First-principles data

Task: estimate the DFT-r2SCAN result for CoNiPt$_{2}$ in P$\bar{1}$, No. 2.
Answer: cell volume per atom 13.2 Å^3/atom

Q: What does DFT-HSE06 give for Ca2LaY in P4mm?
A: The average DOS within approximately ±0.2 eV of the Fermi level is 1.240 states/eV per atom and the mean carrier speed at the Fermi energy is 1.872 10⁵ m/s.

Task: estimate the DFT-PBEsol result for a neutral vacancy on the N sublattice in YInAl$_{2}$N$_{4}$ in I$\bar{4}$, No. 82 (40-atom cell, chemical potentials of the pure elements).
Answer: defect formation energy 3.37 eV

Task: estimate the r2SCAN+rVV10 result for Mn on the Mg site (next to 12 Cu and 4 Mg) in SrMg$_{3}$Cu$_{8}$ in P3m1, No. 156 (1 out of 9).
Answer: substitution energy 0.36 eV